[r2SCAN] O vacancy decorated with 2 H atoms near the amorphous La2O3/amorphous SiO2 interface, 6.0 Å from interface 1 on the amorphous SiO2 side (remark: one site in one model; shallow levels aren't counted; the passivant doesn't stay bonded at the defect; includes a wider rearrangement of the stack): thermodynamically stable charge state with EF at the valence band maximum of amorphous La2O3 = 4 e, stable charge state with the Fermi level at the conduction band minimum of a-La2O3 = 0.00 e